crystal, symmetry, method, average volume per atom [Å³/atom]
Ta2Ge, I4/mcm, r2SCAN, 16.7